First-principles data

ZrSiO4 in I41/amd, interstitial Ar | r2SCAN with HSE06 band edges (remark: the carriers may be the host's own; a lower state may be missing; the guest may have taken a host atom's site; a further charge may be stable) | upper limit of the stable charge-state range: 2 e
corundum-type Ga₂O₃, H atom occupying an O lattice site (H_O) | r2SCAN with HSE06 band edges (remark: this method missed its lab check) | upper limit of the stable charge-state range: 1 e | lowest stable charge state: 0.00 e
tetragonal BaTiO₃ in P4mm, #99, Cr atom occupying a Ti lattice site (Cr_Ti) | HSE06 (remark: the perfect host is probably unstable at 0 K; a further charge may be stable; this method missed its lab check) | upper limit of the stable charge-state range: 2 e | lowest stable charge state: -1 e
bixbyite In₂O₃, interstitial As atom (Asᵢ) | DD-RSH-CAM (remark: a lower state may be missing; this method missed its lab check) | upper limit of the stable charge-state range: 5 e | lowest stable charge state: 0.00 e
4H-SiC, Nb atom occupying a C lattice site (Nb_C), on the 2a site with 4 Si neighbours at a mean 1.89 Å | DD-RSH-CAM (remark: a further charge may be stable) | upper limit of the stable charge-state range: 3 e | lowest stable charge state: -1 e
zircon-type HfSiO₄, interstitial P atom (Pᵢ) | DD-RSH-CAM (remark: a lower state may be missing; a further charge may be stable; this method missed its lab check) | upper limit of the stable charge-state range: 5 e
hexagonal BN, interstitial Ni atom (Niᵢ) | r2SCAN+rVV10 with HSE06 band edges (remark: a lower state may be missing) | upper limit of the stable charge-state range: 2 e
beta-Si3N4 in P63/m, interstitial Ag | DD-RSH-CAM (remark: a lower state may be missing; a further charge may be stable; this method missed its lab check) | upper limit of the stable charge-state range: 1 e | lowest stable charge state: -3 e
indium aluminum phosphide InAl₃P₄ in P4̄3m, #215, Ag atom occupying an Al lattice site (Ag_Al), an ordered alloy | HSE06 | upper limit of the stable charge-state range: 1 e | lowest stable charge state: -2 e
FeSi-type RuSi, P atom occupying a Si lattice site (P_Si) | DD-RSH-CAM (remark: a further charge may be stable; this method missed its lab check) | upper limit of the stable charge-state range: 1 e | lowest stable charge state: 0.00 e
Y₃Al₅O₁₂ garnet, Si atom occupying an Y lattice site (Si_Y) | r2SCAN with HSE06 band edges (remark: this method missed its lab check) | upper limit of the stable charge-state range: 1 e | lowest stable charge state: -1 e
α-quartz SiO2 in P3221, B on Si's site | r2SCAN with HSE06 band edges (remark: a further charge may be stable; this method missed its lab check) | upper limit of the stable charge-state range: 0.00 e | lowest stable charge state: -1 e
γ-InSe in R3m, #160, interstitial W atom (Wᵢ) | DD-RSH-CAM (remark: a lower state may be missing; this method missed its lab check) | upper limit of the stable charge-state range: 3 e | lowest stable charge state: -1 e
rutile SnO2 in P42/mnm, interstitial N | r2SCAN with HSE06 band edges (remark: a lower state may be missing; a further charge may be stable) | upper limit of the stable charge-state range: 3 e | lowest stable charge state: 0.00 e
diamond cubic Si, substitutional Ni atom (Ni_Si) | r2SCAN with HSE06 band edges (remark: a further charge may be stable; this method missed its lab check) | upper limit of the stable charge-state range: 0.00 e | lowest stable charge state: -1 e
cubic InAs in F4̄3m, #216, Na atom occupying an In lattice site (Na_In) | r2SCAN+rVV10 with HSE06 band edges (remark: a further charge may be stable; this method missed its lab check) | upper limit of the stable charge-state range: 0.00 e | lowest stable charge state: -1 e